DFT results

B3NiV (Pmma); r²SCAN; net magnetic moment 0.00 μB per atom
Al12Ba3Se20 (Pmn2_1); r²SCAN; net magnetic moment 0.00 μB per atom
Cr2MgPd5Pt4 (P4/mmm); r²SCAN; net magnetic moment 0.00 μB per atom
InSi18As6 (C2/m); r²SCAN; net magnetic moment 0.00 μB per atom